hydroxylated α-cristobalite SiO2(101) (single silanols, 4.9 OH/nm²), surface O atom (bonded to Si, and to La of the adsorbate; level with the adsorbate-free surface's top heavy atom) beside the adsorbed product of the step O-La(C5H5)2* + O3 → O-La(C5H5)(C5H5O3)* (earlier: LaCp3 binds at O-H and loses Cp as CpH), adsorbate coverage of 0.61 per nm² / r2SCAN on r2SCAN+rVV10 geometries (remark: the product may have lower forms) / Bader effective charge of oxygen in the ground state: -1.50 e / Bader charge of O with the core hole (hole charge included): -0.85 e
HfO2 (amorphous, 6.7 surface OH per nm²), C atom (bonded to 2 H, and to O and 2 Hf of the surface) of intact adsorbed CH2, adsorbate coverage of 0.84 per nm² / r2SCAN ΔSCF on r2SCAN+rVV10 geometries (remark: its lab check passed, but had no case like this; one small patch, and a learned potential made the glass; at best metastable, as a reacted form is lower; a bond of the surface opens) / binding energy Eb of the carbon 1s level with respect to the vacuum level of the surface without adsorbates (calibrated to one measured line): 288.90 eV